Calculations on a (100)-oriented surface of orthorhombic Ag2GeO3 (silver metagermanate) [Pmmn, no. 59] (6.1 Å thick layer) with r2SCAN yield an ionisation energy of 5.57 eV.

As measured, CdS (P63mc) has an ionisation energy of 7.21 eV. Calculations on a (11-20)-oriented surface of greenockite (cadmium sulfide) (6.3 Å thick layer) with PBE yield an ionisation energy of 6.09 eV.

Calculations on a 2D sheet of rhombohedral GaAsP2Se6 [R3, no. 146] (2-layer-thick film) with optB88-vdW yield an ionisation energy of 5.33 eV.

Measurements on HgSe (F-43m) find an ionisation energy of 5.8 eV (photoelectric threshold). With LDA, we obtain for a (11-20)-oriented surface of wurtzite mercury selenide [P63mc, no. 186] (10.9 Å thick layer) an ionisation energy of 5.43 eV.